Simulation summary

Within LDA on r2SCAN+rVV10 geometries, a polar o-phase (Pca21) HfO₂ (111) film with 6 layers of metal ions and vacuum on both sides (c as the polar axis, (1×2) cell, adsorbates: 2 OH⁻ (positive face) and 2 H⁺ (negative face), defects per 90 Å² cell: 2 La_Hf and 1 V_O, dopant site: outermost cation layer at the negative polar face) (remark: not checked against measurements; includes a lasting rearrangement of the host) is found to have a solution energy E_sol of La from hexagonal La₂O₃, with release of monoclinic HfO₂ of -1.123 eV per La.

Within LDA on r2SCAN+rVV10 geometries, a polar o-phase (Pca21) Hf₀.₅Zr₀.₅O₂ (111) film with 6 layers of metal ions and vacuum on both sides (polar axis c, Hf and Zr in alternate planes, with 1 × (OH⁻ added on the positive face and H⁺ added on the negative face), doped with 1 La for Hf and 1 interstitial H per 45 Å² cell, dopants in the outermost cation layer at the polarization's positive face) (remark: not checked against measurements) is found to have a solution energy relative to hexagonal La₂O₃, H₂O and monoclinic HfO₂ of -2.504 eV per La.